Calculated properties

Formula & Space group & Case & Functional & Remark & ΔE$_{f}$ [eV] \\
\hline
Al$_{4}$P$_{3}$As & P$\bar{4}$m2, No. 115 & neutral As vacancy ($\mathrm{V_{As}}$), in-plane strain: +1.5% biaxial, plane: (001), cell size: 32 atoms, μ$_{i}$ = μ$_{i}$(pure element) & DFT-LDA & doubtful: it includes the strain energy of another functional's geometry & 4.4 \\
Cd$_{5}$SeTe$_{4}$ & Cm, No. 8 & neutral interstitial Te ($\mathrm{Te_{i}}$), supercell size: 30 atoms, reference: pure elements & MACE-MPA-0 (machine-learned potential) & - & 1.3 \\
LaTiGe2 & Cmcm & neutral Ge vacancy (5-fold site), 32-atom cell, from the pure elements & PET-MAD-S 1.6 (machine-learned potential) & - & 3.0 \\
MoN (molybdenum mononitride) & P6$_{3}$/mmc, No. 194 & neutral N vacancy ($\mathrm{V_{N}}$), nitrogen-rich, 32 atoms/cell & RPBE & doubtful: it includes the strain energy of another functional's geometry & 1.2 \\
CoSbS (cobalt sulfoantimonide) & P2$_{1}$3, No. 198 & neutral Sb antisite on the Co site ($\mathrm{Sb_{Co}}$), supercell size: 24 atoms, reference: pure elements & MACE-MPA-0 (machine-learned potential) & - & 2.6 \\
SnSi2Ge3 & Cm & neutral Sn interstitial, 36-atom cell, from the pure elements & PET-OMat-S (machine-learned potential) & - & 3.0 \\
Pd6AlBBi & P-6 & neutral B interstitial, 27-atom cell, from the pure elements & DFT (PBEsol) & - & 0.4 \\
ZrO2 & Pbcn & neutral Zr vacancy, 24-atom cell, Zr-rich & DFT (PBE) & - & 16.8 \\